Simulation summary

PET-OMat-S+D3(BJ) (machine-learned potential) run on Y2CI2 [P-3m1, trigonal], neutral C monovacancy, 45-atom cell, from the pure elements finished: defect formation energy = 1.23 eV
HSE06 run on Ag2In [Pnma], neutral In-on-Ag antisite (site 1 of 2), 24-atom cell, Ag-rich (remark: doubtful: it includes the strain energy of another functional's geometry) finished: defect formation energy = 0.72 eV
AM05 run on HfZr3P4 [P3m1, trigonal], neutral native P interstitial, 32-atom cell, from the pure elements (remark: doubtful: it includes the strain energy of another functional's geometry) finished: defect formation energy = 2.28 eV
PBEsol run on BaTeSe2 [C2/c, monoclinic], neutral Ba monovacancy, 32-atom cell, from the pure elements finished: defect formation energy = 5.35 eV
r2SCAN+SOC run on Y2PtAl [P4/mmm, tetragonal], neutral Al monovacancy, 32-atom cell, from the pure elements (remark: doubtful: it includes the strain energy of another functional's geometry) finished: defect formation energy = 1.07 eV
r2SCAN run on B2 WMo [Pm-3m, cubic], neutral W monovacancy, 32-atom cell, W-rich finished: defect formation energy = 3.39 eV
SevenNet-0 (machine-learned potential) run on Ti9ZnIn2 [P4/mmm, tetragonal], neutral O in an interstitial position, 24-atom cell, from the pure elements finished: defect formation energy = -4.87 eV
r2SCAN run on Ru8GeSi7 [P4/mmm, tetragonal], neutral Si monovacancy (site 3 of 5), 32-atom cell, from the pure elements finished: defect formation energy = 0.83 eV